Computed values

Q: What does HSE06 ΔSCF on r2SCAN+rVV10 geometries give for a surface O atom (bonded to Si, and to Zr of the adsorbate; 0.3 Å below the adsorbate-free surface's top heavy atom) beside the adsorbed product of the step O-SiMe3* + ZrCl4 → O-ZrCl3* + SiMe3Cl (earlier: SiMe3(NMe2) binds at O-H and loses NMe2 as HNMe2) on α-cristobalite SiO2 (101) with silanol number αOH = 4.9 nm⁻² (single silanols) (coverage = 0.61/nm2) (remark: its lab check passed, but had no case like this; the product may have lower forms)?
A: The O 1s binding energy (referenced to the vacuum level of the adsorbate-free surface, calibrated to one measured line) is 537.22 eV and the binding energy offset of the oxygen 1s photoemission peak from the substrate's own peak is -0.73 eV.